1. Co₄CuAgAl₄ (space group Pm, no. 6): DFT (PBEsol) excess enthalpy over a mechanical mixture of R3m Co₂AgAl₂ and R3m Co₂CuAl₂ 1.570 meV atom⁻¹, Hill-averaged Poisson ratio 0.338, longitudinal wave velocity of the polycrystalline aggregate 5.635 km s⁻¹, transverse acoustic velocity vT in polycrystalline form 2.790 km s⁻¹, elastic-constant Debye temperature TD 401.4 K